Q: What does r2SCAN+rVV10 give for SiH2(NHtBu)2 adsorbed on hydroxylated rutile SnO2(110), with 4.7 terminal OH and 4.7 bridging OH per nm² (coverage 0.58 per nm², intact) (remark: not checked against measurements; depends on the slab's thickness; at best metastable, as a reacted form is lower in r2SCAN+rVV10)?
A: The E_slab+ads − E_slab − E_ads,free is -0.92 eV.

Q: What does RPBE//rev-vdW-DF2 give for CH3OH on Ru(10-15) with 2.4 Me-amd nm⁻² preadsorbed (1.69 nm² cell, Me-amd: N,N'-dimethylacetamidinate) (remark: the same calculation in rev-vdW-DF2 missed its lab check on clean surfaces)?
A: The chemisorption or physisorption energy (negative if bound) is 0.27 eV.

Task: estimate the RPBE-D3//r2SCAN+rVV10 result for adsorption structure of RuO4 on bare, non-hydroxylated m-HfO2(001) (coverage 0.95 per nm², intact) (remark: not checked against measurements; the surface is metastable, as it has a lower form; a bond of the surface opens).
Answer: E_slab+ads − E_slab − E_ads,free -1.23 eV

Q: What does RPBE//rev-vdW-DF2 give for NbF5 adsorbed on Si-terminated NbSi2(10-12) precovered with 7.8 Cl per nm² (1.53 nm² cell) (remark: the same calculation in rev-vdW-DF2 missed its lab check on clean surfaces; the surface itself rearranges; the layer rearranges into a lower form than its reference; the layer has a lower arrangement that the search missed)?
A: The chemisorption or physisorption energy (negative if bound) is 0.26 eV.